Computed values

When orthorhombic Cu2CdGeSe4 is calculated with r2SCAN shifted to the HSE06 gap, the refractive index at 589 nm (along a) is 3.12, the refractive index at 589 nm (along b) is 3.62 and the refractive index at 589 nm (along c) is 3.26.
When Cr3 Fe1 Zr2 (C2/m) is calculated with r²SCAN, the magnetic moment is 0.04 μB per atom.
We ran r2SCAN+rVV10 on Ba1 Cu1 Pu1 Te3 (Cmcm) and found that its mean Bader basin volume (Ba) is 28.4 Å³, its mean Bader basin volume (Cu) is 16.6 Å³, its mean Bader basin volume (Pu) is 22.4 Å³ and its mean Bader basin volume (Te) is 41.1 Å³.
When triclinic NiV2O6 is calculated with r2SCAN+U, the other spins edge below the valence band top is 0.13 eV and the other spins edge above the conduction band bottom is 0.03 eV.
We ran r²SCAN on CaNb3O8 (Cm) and found that its electrons per atom (filled shells, Nb 4d) is 2.6, its band centre from the Fermi level (filled shells, Nb 4d) is -6.41 eV, its electrons per atom (filled shells, O 2p) is 4.9 and its band centre from the Fermi level (filled shells, O 2p) is -5.50 eV.
When S2 Zn1 Zr6 (Pnnm) is calculated with r²SCAN, the nearest neighbours (Zr–S) is 2.62 Å and the nearest neighbours (Zr–Zn) is 2.74 Å.
When Ba1 Sc2 Te4 (Pnma) is calculated with r2SCAN+rVV10, the band centre from the valence band top (filled shells, Te 5p) is -2.30 eV.
When Na5AgGe2S7 (C2/c) is calculated with r²SCAN, the r2SCAN gap without the coupling is 2.28 eV.
We ran r2SCAN+rVV10 on BaAg2SiTe3Se (P1) and found that its elastic constant (C11) is 49.7 GPa, its elastic constant (C12) is 29.1 GPa, its elastic constant (C13) is 23.6 GPa, its elastic constant (C22) is 43.9 GPa, its elastic constant (C23) is 25.9 GPa and its elastic constant (C33) is 66.6 GPa.
We ran r²SCAN on Rh1 Sc2 Zn1 (Fm-3m) and found that its nearest neighbours (Sc–Rh) is 2.83 Å and its nearest neighbours (Sc–Zn) is 2.83 Å.
When Br6 Np2 Tl1 (C2/m) is calculated with r2SCAN+rVV10, the electron mass (at 12° from [10−1]) is 3.5 m_e, the electron mass (at 18° from [101]) is 12 m_e and the electron mass (along b) is 48 m_e.
When Co1 Sn2 Y2 (C2/m) is calculated with r²SCAN, the bulk modulus is 77 GPa.